| compound | system | functional | remark | 298 K enthalpy referenced to the isolated reactants [kJ mol⁻¹] |
|---|---|---|---|---|
| the product complex of the gas-phase protolysis Rh(EtCp)(cod) + CH3OH → Rh(CH3O)(cod) + EtCpH | singlet; EtCpH: 1-ethylcyclopentadiene, cod: 1,5-cyclooctadiene | PW6B95-D3(BJ)//ωB97X-D3(BJ) | not checked against measurements | 89.4 |
| reactant complex of the gas-phase abstraction Rh(MeCp)(chd) + NH2 → Rh(cyclo[CH2CHCHCHCHCH])(MeCp) + NH3 | doublet; chd: 1,3-cyclohexadiene | PBE0-D3(BJ)//ωB97X-D3(BJ) | not checked against measurements | -84.2 |
| IrCl(CO)2···CH3OH precursor complex on the gas-phase oxidative-addition pathway to IrH(CH3O)Cl(CO)2 | singlet | PW6B95-D3(BJ)//ωB97X-D3(BJ) | not checked against measurements | -113.1 |
| intermediate in the gas-phase oxidative addition of PH3 to W(CO)5 to give WH(PH2)(CO)5 | singlet, with both the old and the new bonds | r2SCAN-D4//ωB97X-D3(BJ) | not checked against measurements | -73.1 |
| product complex (PC) for Pt(CH2CHCH2)2 + CH3SH → Pt(CH2CHCH2)(CH3S) + CH3CHCH2 (protolysis, gas phase) | singlet | r2SCAN-D4//ωB97X-D3(BJ) | not checked against measurements | -103.9 |
| PtCl2(CO)···HBr precursor complex on the gas-phase oxidative-addition pathway to PtHBrCl2(CO) | singlet | PBE0-D3(BJ)//ωB97X-D3(BJ) | not checked against measurements | -88.3 |
| product complex of the gas-phase reaction CoCp2 + C6H5OH → Co(OC6H5)Cp + CpH | doublet; second reactant: a molecular model of a phenolic hydroxyl; surface modeled: an oxidised carbon mask, or a resist | r2SCAN-D4//ωB97X-D3(BJ) | not checked against measurements | 11.7 |
| gas-phase pre-insertion complex of RuF5 and SiF2 leading to Ru(SiF3)F4 | quartet | r2SCAN-D4//ωB97X-D3(BJ) | not checked against measurements | -145.6 |
| intermediate of the gas-phase ligand exchange Sc(Me-amd)Cp2 + AlCl3 → Sc(Me-amd)CpCl + AlCpCl2 | singlet, with both the old and the new bonds; Me-amd: N,N'-dimethylacetamidinate | ωB97M-V//ωB97X-D3(BJ) | not checked against measurements | -91.6 |
| product complex (PC) for Rh(CH3O)2F4 + CH3OH → Rh(CH3O)3F3 + HF (protolysis, gas phase) | quartet | r2SCAN-D4//ωB97X-D3(BJ) | not checked against measurements | -78.9 |
| product complex for the gas-phase ligand-exchange reaction TaCl5 + Ga(CH3)3 → Ta(CH3)Cl4 + Ga(CH3)2Cl | singlet | PW6B95-D3(BJ)//ωB97X-D3(BJ) | not checked against measurements | -84.8 |
| the reactant complex of the gas-phase oxidative addition Mo(EtCp)2 + Si2H6 → Mo(EtCp)2(SiH3)2 | triplet | r2SCAN-D4//ωB97X-D3(BJ) | not checked against measurements | -6.7 |
| encounter complex of Zn(C2H5)2 and (CH3)3CNH2 in the gas-phase protolysis yielding Zn((CH3)3CNH)(C2H5) and C2H6 | singlet | PBE0-D3(BJ)//ωB97X-D3(BJ) | not checked against measurements | -45.9 |
| intermediate of the gas-phase ligand exchange Mo((CH3)3CN)2(N(CH3)2)2 + AlH3 → MoH((CH3)3CN)2(N(CH3)2) + AlH2(N(CH3)2) | singlet, with both the old and the new bonds | PW6B95-D3(BJ)//ωB97X-D3(BJ) | not checked against measurements | -148.0 |
| RhCl(PF3)···SiHCl3 precursor complex on the gas-phase oxidative-addition pathway to RhH(SiCl3)Cl(PF3) | triplet | ωB97M-V//ωB97X-D3(BJ) | not checked against measurements | -48.4 |
| Rh(CH2CHCH2)(CO)···SiHCl3 precursor complex on the gas-phase oxidative-addition pathway to RhH(CH2CHCH2)(SiCl3)(CO) | singlet | ωB97M-V//ωB97X-D3(BJ) | not checked against measurements | -104.6 |
| the reactant complex of the gas-phase ligand exchange Ti(N(CH3)2)3Cp + AlCl3 → Ti(N(CH3)2)2CpCl + Al(N(CH3)2)Cl2 | singlet | r2SCAN-D4//ωB97X-D3(BJ) | not checked against measurements | -165.9 |
| reactant complex of the gas-phase ligand exchange Sn(N(CH3)2)4 + BH3 → SnH(N(CH3)2)3 + BH2N(CH3)2 | singlet | ωB97M-V//ωB97X-D3(BJ) | not checked against measurements | -167.1 |
| precursor complex in the gas-phase ligand metathesis of Ti(CH3)2I2 with Al(CH3)3 giving Ti(CH3)3I and Al(CH3)2I | singlet | ωB97M-V//ωB97X-D3(BJ) | not checked against measurements | -27.6 |
| the reactant complex of the gas-phase ligand exchange MoF5 + AlH(CH3)2 → MoHF4 + Al(CH3)2F | doublet | r2SCAN-D4//ωB97X-D3(BJ) | not checked against measurements | -131.1 |
| product complex of the gas-phase protolysis Rh(C2H4)2(acac) + N2H4 → Rh(NH2NH)(C2H4)2 + Hacac | singlet; Hacac: acetylacetone (enol), acac: acetylacetonate | r2SCAN-D4//ωB97X-D3(BJ) | not checked against measurements | 44.9 |
| reactant complex of the gas-phase oxidative addition Ru(Me-amd)2(CO) + SiH2Cl2 → Ru(Me-amd)2(SiH2Cl)Cl(CO) | singlet; Me-amd: N,N'-dimethylacetamidinate | PBE0-D3(BJ)//ωB97X-D3(BJ) | not checked against measurements | -139.0 |
| reactant complex of the gas-phase reaction HfCp2Cl2 + SiH(OSiH3)3 → HfHCpCl2 + Si(OSiH3)3(cyclo[CHCHCHCHCH]) | singlet; second reactant: a molecular model of a hydride; surface modeled: silica | PBE0-D3(BJ)//ωB97X-D3(BJ) | not checked against measurements | -27.8 |
| intermediate of the gas-phase ligand exchange Ni(CH2CHCH2)Cp + BCl3 → NiCpCl + BCl2CH2CHCH2 | singlet, with both the old and the new bonds | ωB97M-V//ωB97X-D3(BJ) | not checked against measurements | -70.0 |
| pre-reaction complex of the gas-phase protolysis Ti(CH3)(NH2)Cl2 + NH3 → Ti(CH3)(NH2)2Cl + HCl | singlet | PW6B95-D3(BJ)//ωB97X-D3(BJ) | not checked against measurements | -55.6 |
| product complex for the gas-phase ligand-exchange reaction SiHI2CH3 + Al(CH3)3 → SiI2(CH3)2 + AlH(CH3)2 | singlet | r2SCAN-D4//ωB97X-D3(BJ) | not checked against measurements | -46.8 |
| product complex (PC) for ScHCl2 + H2 → ScH2Cl + HCl (protolysis, gas phase) | singlet | PBE0-D3(BJ)//ωB97X-D3(BJ) | not checked against measurements | 160.7 |
| GeH4···O pre-reaction complex for gas-phase abstraction leading to GeH3 + OH | triplet | PBE0-D3(BJ)//ωB97X-D3(BJ) | not checked against measurements | -2.5 |
| reactant complex of the gas-phase abstraction Ta((CH3)3CN)(N(CH3)2)3 + OH → Ta((CH3)3CN)(CH3NCH2)(N(CH3)2)2 + H2O | doublet | ωB97M-V//ωB97X-D3(BJ) | not checked against measurements | -209.4 |
| Pt(PF3)3···CH3CH2I precursor complex on the gas-phase oxidative-addition pathway to Pt(C2H5)I(PF3)3 | singlet | r2SCAN-D4//ωB97X-D3(BJ) | not checked against measurements | -50.0 |
| product complex for the gas-phase ligand-exchange reaction Co(CH2CHCH2)(CO)3 + SiH2I2 → CoI(CO)3 + SiH2ICH2CHCH2 | singlet | r2SCAN-D4//ωB97X-D3(BJ) | not checked against measurements | -13.1 |
| reactant complex of the gas-phase ligand exchange SiH(CH3)2(N(CH3)2) + AlH3 → SiH2(CH3)(N(CH3)2) + AlH2(CH3) | singlet | ωB97M-V//ωB97X-D3(BJ) | not checked against measurements | -125.1 |